According to r²SCAN+U, Fe9F31 (space group Amm2) has an average volume per atom of 14 Å³/atom.

According to r²SCAN, YCrMoN4 (space group Pmc2_1, no. 26) has an average volume per atom of 13 Å³/atom.